First-principles data

bare (110) surface of RuAl, ordered monolayer of the phosphonic acid C10H6F17O3P (R-PO(OH)2 → RPO3H* + ½ H2, R = 1H,1H,2H,2H-perfluorodecyl), Γ = 2.66 molecules nm⁻², 1/cell / r2SCAN+rVV10 on rev-vdW-DF2 geometries (remark: not checked against measurements; r2SCAN+rVV10's magnetism here may be an artefact) / SAM formation energy per molecule vs the unfunctionalized surface and gas-phase precursor (negative if exothermic) -2.55 eV / work function of the surface without the monolayer 4.81 eV
clean Rh(111), ordered monolayer of the carboxylic acid C12H24O2 (R-COOH → RCOO* + ½ H2, R = undecyl), Γ = 5.36 molecules nm⁻², 1/cell / r2SCAN+rVV10 on rev-vdW-DF2 geometries (remark: not checked against measurements) / SAM formation energy per molecule vs the unfunctionalized surface and gas-phase precursor (negative if exothermic) -1.83 eV / work function of the surface without the monolayer 5.25 eV
clean Cu(100), ordered monolayer of the phosphonic acid C6H2F5O3P (R-PO(OH)2 → RPO3H* + ½ H2, R = pentafluorophenyl), Γ = 3.94 molecules nm⁻², 2/cell / r2SCAN+rVV10 on rev-vdW-DF2 geometries (remark: not checked against measurements) / SAM formation energy per molecule vs the unfunctionalized surface and gas-phase precursor (negative if exothermic) -2.47 eV / work function of the surface without the monolayer 4.69 eV
clean Ti(0001), ordered monolayer of the carboxylic acid C13H26O2 (R-COOH → RCOO* + ½ H2, R = dodecyl), Γ = 5.39 molecules nm⁻², 2/cell / r2SCAN+rVV10 on rev-vdW-DF2 geometries (remark: not checked against measurements; r2SCAN+rVV10's magnetism here may be an artefact; a carboxylate has bent over, and binds through its carbon too; without spin, though the layer may be magnetic) / SAM formation energy per molecule vs the unfunctionalized surface and gas-phase precursor (negative if exothermic) -5.96 eV